Computed values

| compound | system | functional | remark | (+1/0) charge transition level above the VBM of InP [eV] |
|---|---|---|---|---|
| O vacancy in the interfacial region between HfO2 and the In-terminated InP(001) substrate | 2.1 Å into the amorphous HfO2 from interface 1, the upper cation-terminated (001) face of InP against HfO2, at a site bonded to 3 Hf | HISS | one site in one model; a metastable level in HSE06; includes a wider rearrangement of the stack; the carrier is trapped on other atoms nearby; not converged with the cell's size; the same calculation in HSE06 missed its lab check | 0.73 |